First-principles data

O11SbScTi4 in Cm, no. 8
functional: r²SCAN+D3(BJ)-ATM
hole mass (harmonic mean over directions): 1.954 m_e

AlGa2H3K3Sb3 in Cm, no. 8
functional: LDA
remark: doubtful
hole mass (harmonic mean over directions): 0.165 m_e